Computed values

O3-NaCoO2 [R-3m] / LDA / harmonic mean of the directional hole effective masses 4.189 m0
ZrTiSeS3O2, sheet, +4% biaxial strain in its plane / LDA / harmonic mean of the directional hole effective masses 0.401 m0
La₂O₆PbSn [R3̄] / mBJ / harmonic mean of the directional hole effective masses 2.132 m0
Sc3TaO7 [C2221], +2% biaxial strain in the (001) plane / PBE (remark: doubtful) / harmonic mean of the directional hole effective masses 1.584 m0
K₂LiSb [Cmcm] / PBE / harmonic mean of the directional hole effective masses 1.528 m0 / Hill-averaged shear modulus G_H 8.33 GPa / VRH Young's modulus 20.99 GPa / Poisson's ratio (Voigt–Reuss–Hill average) 0.260 / polycrystalline longitudinal elastic wave velocity v_l 3.284 km/s
MgHgZn2Te4 [P-4m2] / PBE / harmonic mean of the directional hole effective masses 0.166 m0 / Hill-averaged shear modulus G_H 16.54 GPa / VRH Young's modulus 43.38 GPa / elastic stiffness c11 64.55 GPa / elastic stiffness c12 18.59 GPa
GeTi2O6 [C222] / r2SCAN / harmonic mean of the directional hole effective masses 2.342 m0
Ba₂O₆TiZr [Amm2], ε = +1% along [100], all other strain components zero / PBE / harmonic mean of the directional hole effective masses 1.380 m0 / E_strain 1.013 meV per atom / longitudinal stress in uniaxial tension (+) or compression (−) 2.517 GPa